First-principles data

* HfZrO4 [Pc], Mg on Hf's site next to Y on Hf's site, an ordered alloy: DFT-HSE06 (remark: Mg_Hf–Y_Hf(-3) can rearrange into a lower defect; Mg_Hf–Y_Hf can rearrange into a lower defect) binding energy (positive if they attract) (Fermi level at mid-gap) -0.27 eV, binding energy (positive if they attract) (Fermi level at the conduction band's bottom) -0.27 eV
* monoclinic hafnium oxide, complex of a La-for-Hf substitution and a Zr-for-Hf substitution (La$_{Hf}$–Zr$_{Hf}$): DFT-HSE06 binding energy (positive if they attract) (Fermi level at mid-gap) 0.02 eV, binding energy (positive if they attract) (Fermi level at the conduction band's bottom) -0.09 eV, binding energy (positive if they attract) (between neutral defects) 0.02 eV
* aluminum nitride (AlN), complex of a Ti-for-Al substitution and an Y-for-Al substitution (Ti$_{Al}$–Y$_{Al}$): PBE0 binding energy (positive if they attract) (Ti_Al(+1) + Y_Al(0) → Ti_Al–Y_Al(+1)) 0.12 eV, binding energy (positive if they attract) (Ti_Al(0) + Y_Al(0) → Ti_Al–Y_Al(0)) 0.14 eV, binding energy (positive if they attract) (Ti_Al(-1) + Y_Al(0) → Ti_Al–Y_Al(-1)) 0.22 eV
* hafnium silicate (HfSiO$_{4}$) [I4$_{1}$/amd, tetragonal], complex of a P-for-Si substitution and a P-for-Si substitution (P$_{Si}$–P$_{Si}$): PBE0 binding energy (positive if they attract) (P_Si(+1) + P_Si(+1) → P_Si–P_Si(+2)) -0.26 eV, binding energy (positive if they attract) (P_Si(-1) + P_Si(+1) → P_Si–P_Si(0)) 0.27 eV, binding energy (positive if they attract) (P_Si(-1) + P_Si(-1) → P_Si–P_Si(-2)) -0.34 eV
* sinoite (disilicon dinitride oxide), complex of a C-for-N substitution and an interstitial H atom (C$_{N}$–H$_{i}$): PBE0 binding energy (positive if they attract) (C_N(-1) + H_i(+1) → C_N–H_i(0)) 2.80 eV
* alpha-quartz silica, complex of a S-for-O substitution and an interstitial K atom (S$_{O}$–K$_{i}$): DFT-r2SCAN (remark: S_O–K_i(+2) is lower with its parts further apart) binding energy (positive if they attract) (S_O(+1) + K_i(+1) → S_O–K_i(+2)) -0.97 eV
* β-gallium oxide [C2/m, monoclinic], complex of a Be-for-Ga substitution and a Si-for-Ga substitution (Be$_{Ga}$–Si$_{Ga}$): DFT-HSE06 binding energy (positive if they attract) (Fermi level at the host's own trapped hole's level) -0.34 eV, binding energy (positive if they attract) (Fermi level at mid-gap) 0.35 eV, binding energy (positive if they attract) (Fermi level at the conduction band's bottom) 0.35 eV, binding energy (positive if they attract) (between neutral defects) 3.34 eV
* gallium arsenide (GaAs), complex of a Cu-for-Ga substitution and a Sn-for-Ga substitution (Cu$_{Ga}$–Sn$_{Ga}$): DFT-HSE06 binding energy (positive if they attract) (Cu_Ga(-1) + Sn_Ga(+1) → Cu_Ga–Sn_Ga(0)) 0.37 eV, binding energy (positive if they attract) (Cu_Ga(-2) + Sn_Ga(+1) → Cu_Ga–Sn_Ga(-1)) 0.60 eV
* rutile TiO2 [P42/mnm], F on O's site next to a vacancy of Ti: DFT-HSE06 (remark: sensitive to the host's soft mode; F_O–v_Ti can rearrange into a lower defect) binding energy (positive if they attract) (Fermi level at mid-gap) 0.34 eV, binding energy (positive if they attract) (Fermi level at the host's own trapped electron's level) 0.17 eV
* hexagonal La2O3 [P-3m1], Ge on La's site next to a vacancy of La: PBE0 (remark: the host may rearrange around Ge_La–v_La(+1); Ge_La–v_La can rearrange into a lower defect; the host may rearrange around v_La(0)) binding energy (positive if they attract) (Ge_La(+1) + v_La(0) → Ge_La–v_La(+1)) 0.60 eV
* 4H-SiC [P63mc], B on Si's site next to vanadium (V, which isn't a vacancy) on Si's site: DFT-HSE06 binding energy (positive if they attract) (Fermi level at the valence band's top) 0.28 eV, binding energy (positive if they attract) (Fermi level at mid-gap) 0.12 eV, binding energy (positive if they attract) (Fermi level at the conduction band's bottom) -0.39 eV, binding energy (positive if they attract) (between neutral defects) 1.36 eV
* diamond (carbon), complex of a substitutional S dopant and a substitutional S dopant (S$_{C}$–S$_{C}$): DFT-HSE06 (remark: S_C–S_C(+3) may not be converged) binding energy (positive if they attract) (Fermi level at the valence band's top) -4.53 eV